K4ZnP2 (R-3m) / r²SCAN + spin-orbit coupling (remark: The undoped crystal's own electrons and holes change the coefficient by 10 μV/K or more up to 10¹⁸ per cm³ at 900 K, and the second set's often at heavier doping and lower temperature too. Those values hang on the gap, and on giving electrons and holes the same relaxation time. r2SCAN usually makes a gap too narrow. HSE06 gives these bands a gap of 1.69 eV) / intrinsic electron or hole concentration at 900 K: 3.8e+16 cm⁻³
In2YRbCl6 (R3) / r²SCAN+rVV10 (remark: has imaginary modes) / softest phonon mode frequency (negative if unstable): -11 cm^-1 / phonon cut-off frequency ν_max: 286 cm^-1 / highest zone-centre LO frequency: 286 cm^-1
HoAuSn (F-43m) / r²SCAN / mean ε_∞: 19.47
Bi2(CO3)3 (I213), holes / HSE06 + spin-orbit coupling / maximum power factor divided by relaxation time at room temperature: 11 ×10¹⁰ W/(m K² s) / maximum power factor divided by relaxation time at 600 K: 24 ×10¹⁰ W/(m K² s) / maximum power factor divided by relaxation time at 900 K: 33 ×10¹⁰ W/(m K² s)